{"formula": "hydroxylated anatase TiO2(001), with 4.7 terminal OH per nm²", "case": "reaction O-Ti(NMe2)3* → O-Ti(NMe2)(NMeCH2)* + HNMe2 (hydrogen transfer between ligands; following O-H* + Ti(NMe2)4 → O-Ti(NMe2)3* + HNMe2; the grafted Ti is bonded to one O of the surface), 1.28 nm² cell", "xc": "r²SCAN+rVV10", "remark": "the starting surface has a lower form", "QTAIM (Bader) charge of the reacting Ti atom at the transition state [e]": 2.03, "QTAIM (Bader) charge of the reacting N atom at the transition state [e]": -1.20, "QTAIM (Bader) charge of the reacting C atom at the transition state [e]": 0.07, "QTAIM (Bader) charge of the reacting H atom at the transition state [e]": 0.33}